Within DFT-HSE06, polar orthorhombic (Pca21) ZrO2 with Yb on 12.5% of the cation sites and compensating vacancies on 3.12% of the O sites (stress-free, one quasi-random Zr28Yb4O62 cell, single domain, axis 1 the long one and 3 along the polarization as counted from fluorite) (remark: not checked against measurements; the polar phase is strongly distorted) is found to have a stiffness tensor element c$_{44}$ of 55 GPa, a stiffness tensor element c$_{55}$ of 58 GPa and a stiffness tensor element c$_{66}$ of 91 GPa. Within RPBE + harmonic transition-state theory on rescaled r2SCAN geometries and vibrations, O diffusing interstitially in TiB$_2$ (No. 191) (easiest diffusion direction, lying in (001)) (remark: not checked against measurements; most of the impurity would be trapped at vacancies, so a measured diffusivity would be lower) is found to have a base-10 logarithm of the diffusivity D (m²/s) at 100 °C of -16.6, a base-10 logarithm of the diffusivity D (m²/s) at 400 °C of -12.2, a base-10 logarithm of the diffusivity D (m²/s) at 800 °C of -10.2, an Arrhenius activation energy E$_a$ of diffusion at 400 °C of 0.73 eV and a log10 of the diffusion pre-exponential factor D$_0$ (m²/s) at 400 °C of -6.7. Within r2SCAN+rVV10, one Cl2 molecule in hybrid organosilica glass (SiCOH) with CH$_2$ substituted for one in four bridging oxygens (simulation cell Si$_{32}$C$_{16}$O$_{48}$H$_{32}$) (energetically preferred site in one glass model, centered 2.85 Å from the nearest atom of the unperturbed network, closest approach Cl–H at 2.42 Å, guest at rest) (remark: the glass is a bond-switching model; for the intact gas, which may also react with the glass) is found to have a highest harmonic frequency of the guest (host atoms fixed) of 500 1/cm, a 2nd highest harmonic frequency of the guest (host atoms fixed) of 110 1/cm, a rigid-host harmonic frequency ω of guest mode 3 (in descending order of frequency) of 100 1/cm, a guest harm. vib. freq. (4th highest, glass fixed) of 80 1/cm, a guest harm. vib. freq. (5th highest, glass fixed) of 50 1/cm and a guest harm. vib. freq. (6th highest, glass fixed) of 30 1/cm. A Si atom (in C2H6NSi; bonded to H, N and C, and to O of the surface) of the adsorbed product of the step O-SiH(NMe2)2* → O-SiH(NMeCH2)* + HNMe2 (earlier: SiH(NMe2)3 binds at O-H and loses NMe2 as HNMe2) on amorphous SiO$_2$ bearing 4.1 OH groups per square nanometer (surface coverage 0.69 nm⁻²) was studied in r2SCAN on r2SCAN+rVV10 geometries (remark: one small patch, and a learned potential made the glass; the surface is metastable, as it has a lower form; the product may have lower forms), where its Q$_{Bader}$ of Si (ground state) equals 2.84 e, its Si Bader charge (core-hole state, incl. hole charge) equals 2.45 e and its Bader electrons gained by the adsorbate upon core-hole creation (overestimates the charge transfer) equals 0.25. gaseous GeH(NH2)3 (name: triaminogermane) was studied in binary-encounter-Bethe (BEB) theory on Hartree-Fock orbitals with an ωB97M-V threshold (remark: not checked against measurements), where its maximum total EI cross section equals 11.1 Å² and its electron impact energy at maximum σ$_{ion}$ equals 76 eV. SiH2(NHtBu)2 adsorbed on hydroxylated hexagonal La2O3(0001), with 10.0 OH per nm² (molecular adsorption, coverage 0.83 nm⁻²) was studied in r2SCAN+rVV10 (remark: one of several forms of this termination; the surface is metastable, as it has a lower form; a bond of the surface opens), where its net Bader charge of the adsorbate equals 0.08 e and its VL shift upon adsorption equals 0.45 eV. Within r2SCAN+rVV10, a polar orthorhombic Hf$_{0.5}$Zr$_{0.5}$O$_2$(111) thin film (space group Pca2_1) with copper (111) top and bottom electrodes shorted together (thickness: 6 cation planes, alloy: ordered, electrodes: fcc Cu strained to the film, model: abrupt single-domain, P reference: cubic fluorite, plane numbering: along P) (remark: not checked against measurements; the electrode is strained by up to 5.7%) is found to have an average Bader charge of the cations in cation plane 1 of 2.62 e, an average Bader charge of the cations in cation plane 2 of 2.68 e, an average Bader charge of the cations in cation plane 3 of 2.68 e, an average Bader charge of the cations in cation plane 4 of 2.68 e, an average Bader charge of the cations in cation plane 5 of 2.68 e and an average Bader charge of the cations in cation plane 6 of 2.57 e. Within r2SCAN+rVV10, the etch step *NiCl + *Cl → NiCl2(g) (the Ni is an adatom, and takes Cl from the terrace) on NiAl(110), terrace coverage 6.5 Cl/nm² (0.92 nm² surface cell) is found to have a r(Ni-Cl) at the TS, bond formed of 2.70 Å, an Al–Cl distance at the saddle point, shorter of two bonds broken by the reaction of 2.29 Å, a r‡(Al-Cl), longer of two cleaved bonds of 2.93 Å, an interatomic Ni-Cl distance in the activated complex (bond cleaved by the reaction) of 3.06 Å and a lower bound on the magnitude of the transition-state imaginary frequency of 84 1/cm. gaseous RuO3F (name: fluorotrioxoruthenium) was studied in r2SCAN-D4//ωB97X-D3(BJ) (remark: not checked against measurements; the double hybrid and the other functionals disagree), where its VIE equals 10.30 eV, its adiabatic ionization energy equals 10.09 eV and its vertical electron detachment energy of the anion equals 3.40 eV. Within r2SCAN+rVV10, Zn-doped m-ZrO$_2$ (P21/c), 3.12 cat% Zn, with 1.56% compensating O vacancies (no applied stress, one SQS realization with cell contents Zr$_{31}$ZnO$_{63}$) is found to have an average low-frequency dielectric constant at constant strain of 19.6, a lowest principal static κ at fixed strain of 16.2, an ε$_2$^S (static, ε$_1$^S ≤ ε$_2$^S ≤ ε$_3$^S, principal values) of 20.6 and an ε$_{max}$^S (static, largest principal value) of 21.9. Within RPBE//rev-vdW-DF2, the reaction Co(acac)* → Co(CH3C(O)CHC(CH2)O)* + H* on Co(0001) (acac: acetylacetonate) is found to have an activation energy from the adsorbed reactant of 0.32 eV. Within scalar-relativistic r2SCAN, a free pair of neutral magnesium and aluminum atoms (lowest electronic state found, interaction energy divided by the bare nuclear Coulomb repulsion) (remark: not checked against measurements) is found to have a Coulomb screening factor for atoms 1.4 Å apart of 0.00758, a Coulomb screening factor for atoms 1.5 Å apart of 0.00611, a Coulomb screening factor for atoms 1.6 Å apart of 0.00485, a Coulomb screening factor for atoms 1.8 Å apart of 0.00286, a Coulomb screening factor for atoms 2 Å apart of 0.00153 and a Coulomb screening factor for atoms 2.2 Å apart of 0.000516.